DFT results

We ran rev-vdW-DF2 on r2SCAN+rVV10 geometries on one K atom on unsupported 1H-MoS2 monolayer with three S columns removed around a single ring (remark: not checked against measurements) and found that its out-of-plane migration barrier through the layer from the landing site is 5.35 eV. We ran transition-state theory on rev-vdW-DF2//r2SCAN+rVV10 on the reaction GeH4 → GeH3* + H* on Si0.5Ge0.5(100)-(2×1):Cl (1 Cl per dimer atom) (1.22 nm² slab cell, gas phase at 10 Pa) (remark: this method missed its lab check on sticking probabilities; one random arrangement of the alloy; with estimated vibrations) and found that its log10 of the surface reaction rate constant relative to the adsorbed state, k in s⁻¹, T = 250 °C is -4.5. We ran PBE0-D3(BJ) on r2SCAN+rVV10 geometries on the reaction Si-OH + H2 → Si-H + H2O of one molecule with one Si-OH bond in amorphous SiO2 with one OH group to six Si (modelled as Si36O75H6) (lowest found in a search over such bonds) (remark: the same calculation in r2SCAN+rVV10 missed its lab check on reaction energies; the glass is a bond-switching model) and found that its reaction energy (relative to the gas-phase molecule and pristine glass, by-product in the gas phase, negative if exothermic) is 0.84 eV. When a Hf atom occupying a Ga lattice site (Hf_{Ga}) in CuAu-I Ga0.5Al0.5As (chemically ordered alloy, elemental reservoirs (Δμi = 0 for all species)) is calculated with rev-vdW-DF2 with HSE06 band edges (remark: not checked against measurements), the midgap formation energy is 0.79 eV and the energetically most favorable charge state, Fermi level halfway between VBM and CBM is 1 e.